First-principles data

dielectric-dependent range-separated hybrid r2SCAN gives Cl on an outer site of S in free-standing monolayer TiS3 a highest thermodynamically stable charge state of 1 e and a most negative thermodynamically stable charge of -1 e.
r2SCAN with HSE06 band edges predicts that a platinum interstitial (Pt_i) in rhombohedral FOY (remark: a further charge may be stable; a lower state may be missing) has a maximum stable charge state, q_max of 4 e and a minimum stable charge q_min of 0.00 e.
r2SCAN with HSE06 band edges predicts that calcium at the indium position (CaIn) in ordered In0.5Al0.5P [P-4m2] (remark: a further charge may be stable; this method missed its lab check) has a maximum stable charge state, q_max of 0.00 e and a minimum stable charge q_min of -1 e.
r2SCAN+rVV10 with HSE06 band edges predicts that a molybdenum interstitial (Mo_i) in ordered Mg0.75Cd0.25Te [P-43m] (ordered alloy) (remark: a lower state may be missing; a further charge may be stable) has a maximum stable charge state, q_max of 3 e and a minimum stable charge q_min of 0.00 e.
r2SCAN with HSE06 band edges predicts that interstitial Fe in HfO2 [Pca21] (remark: a lower state may be missing; the carriers may be the host's own; a charge may not be stable) has a maximum stable charge state, q_max of 5 e.
DD-RSH-CAM predicts that Gd on Mo's site in 3R-MoS2 [R3m] (remark: this method missed its lab check) has a maximum stable charge state, q_max of 0.00 e.
r2SCAN+rVV10 with HSE06 band edges gives arsenic at the selenium position (AsSe) in rhombohedral Bi2Se3 (Wyckoff 6c, CN = 3 (Bi), d_avg = 2.85 Å) (remark: a further charge may be stable; a charge may not be stable; this method missed its lab check) a maximum stable charge state, q_max of 5 e and a minimum stable charge q_min of -1 e.
DD-RSH-CAM gives zirconium at the aluminum position (ZrAl) in ordered Ga0.25Al0.75P [P-43m] (ordered alloy) (remark: a further charge may be stable; this method missed its lab check) a maximum stable charge state, q_max of 1 e and a minimum stable charge q_min of 0.00 e.
r2SCAN with HSE06 band edges predicts that cobalt at the aluminum position (CoAl) in ordered AlSb0.125As0.875 [F-43m] (ordered alloy, 16e Wyckoff site, mixed As3Sb1 coordination shell, average bond length 2.49 Å) (remark: a further charge may be stable; this method missed its lab check) has a maximum stable charge state, q_max of 0.00 e and a minimum stable charge q_min of -1 e.
r2SCAN+rVV10 with HSE06 band edges predicts that iridium at the aluminum position (IrAl) in AlSb (remark: a charge may not be stable) has a maximum stable charge state, q_max of 2 e.
DD-RSH-CAM gives a carbon interstitial (C_i) in orthorhombic Sb2Se3 (remark: a lower state may be missing; this method missed its lab check) a maximum stable charge state, q_max of 4 e and a minimum stable charge q_min of -2 e.
DD-RSH-CAM predicts that tin at the bismuth position (SnBi) in tellurobismuthite (Bi2Te3) (remark: a further charge may be stable; this method missed its lab check) has a maximum stable charge state, q_max of 0.00 e and a minimum stable charge q_min of -1 e.
HSE06 predicts that silicon at the tellurium position (SiTe) in BiSbTe3 [P2/m] (ordered alloy, 2n site, 1 Sb + 2 Bi nearest neighbours at a mean 3.04 Å) (remark: a further charge may be stable; this method missed its lab check) has a maximum stable charge state, q_max of 0.00 e and a minimum stable charge q_min of -2 e.
r2SCAN with HSE06 band edges gives interstitial C in Zn2SnO4 [P4122] (remark: a further charge may be stable; a lower state may be missing) a maximum stable charge state, q_max of 4 e and a minimum stable charge q_min of 0.00 e.
DD-RSH-CAM predicts that interstitial K in zinc-blende CdTe [F-43m] (remark: a lower state may be missing; this method missed its lab check) has a maximum stable charge state, q_max of 1 e and a minimum stable charge q_min of 0.00 e.
HSE06 gives a manganese interstitial (Mn_i) in ordered Ga0.75Al0.25P [P-43m] (ordered alloy) (remark: a lower state may be missing; this method missed its lab check) a maximum stable charge state, q_max of 2 e and a minimum stable charge q_min of 0.00 e.
DD-RSH-CAM predicts that a lithium interstitial (Li_i) in ordered In0.25Al0.75P [P-43m] (ordered alloy) (remark: a lower state may be missing; this method missed its lab check) has a maximum stable charge state, q_max of 1 e and a minimum stable charge q_min of 0.00 e.
r2SCAN with HSE06 band edges predicts that a platinum interstitial (Pt_i) in GaP (remark: a lower state may be missing; a further charge may be stable; a charge may not be stable) has a maximum stable charge state, q_max of 2 e.
DD-RSH-CAM predicts that Rh on Y's site in YAG (Y3Al5O12) [Ia-3d] (remark: a further charge may be stable) has a maximum stable charge state, q_max of 2 e.
HSE06 gives Br on P's site in zinc-blende BP [F-43m] (remark: a further charge may be stable) a maximum stable charge state, q_max of 2 e and a minimum stable charge q_min of 0.00 e.
DD-RSH-CAM predicts that barium at the hafnium position (BaHf) in CdI2-type HfS2 has a maximum stable charge state, q_max of 2 e.
DD-RSH-CAM predicts that an iron interstitial (Fe_i) in ordered Ga0.5Al0.5Sb [P-4m2] (ordered alloy) (remark: a lower state may be missing; a further charge may be stable; this method missed its lab check) has a maximum stable charge state, q_max of 2 e and a minimum stable charge q_min of 0.00 e.
HSE06 predicts that silicon at the indium position (SiIn) in ordered In0.25Al0.75As [P-43m] (ordered alloy) (remark: a charge may not be stable; a further charge may be stable; this method missed its lab check) has a maximum stable charge state, q_max of 1 e and a minimum stable charge q_min of -1 e.
r2SCAN+rVV10 with HSE06 band edges predicts that cobalt at the lead position (CoPb) in galena (PbS) (remark: a charge may not be stable; this method missed its lab check) has a maximum stable charge state, q_max of 0.00 e and a minimum stable charge q_min of -1 e.
DD-RSH-CAM gives a lithium interstitial (Li_i) in luzonite-type Ga0.75Al0.25As (ordered alloy) (remark: a lower state may be missing; this method missed its lab check) a maximum stable charge state, q_max of 1 e and a minimum stable charge q_min of 0.00 e.
r2SCAN with HSE06 band edges gives a phosphorus interstitial (P_i) in β-MoSi2 (remark: a lower state may be missing; a further charge may be stable; a charge may not be stable; this method missed its lab check) a maximum stable charge state, q_max of 3 e.
r2SCAN with HSE06 band edges predicts that lithium at the zinc position (LiZn) in ordered Mg0.5Zn0.5O [Pmc21] (ordered alloy) (remark: a further charge may be stable; this method missed its lab check) has a maximum stable charge state, q_max of 0.00 e and a minimum stable charge q_min of -1 e.
HSE06 predicts that arsenic at the sulfur position (AsS) in ordered GeSe0.25S0.75 [P-1] (atomically ordered alloy, substitution at the 2i Wyckoff site, 3 neighbouring Ge atoms, average site–Ge distance 2.44 Å) (remark: a charge may not be stable; not checked against measurements) has a maximum stable charge state, q_max of 1 e.
HSE06 predicts that silver at the silicon position (AgSi) in zircon (O4SiZr) (remark: a charge may not be stable; the carriers may be the host's own; a further charge may be stable) has a maximum stable charge state, q_max of 3 e.
DD-RSH-CAM gives bromine at the nitrogen position (BrN) in c-BN a maximum stable charge state, q_max of 2 e.
HSE06 gives a gold interstitial (Au_i) in cubic O3Sc2 [Ia-3] (remark: a lower state may be missing; the carriers may be the host's own; a charge may not be stable; this method missed its lab check) a maximum stable charge state, q_max of 5 e.
r2SCAN with HSE06 band edges gives cerium at the lithium position (CeLi) in LiNbO3-type LiO3Ta (remark: a further charge may be stable; not checked against measurements) a maximum stable charge state, q_max of 3 e and a minimum stable charge q_min of 0.00 e.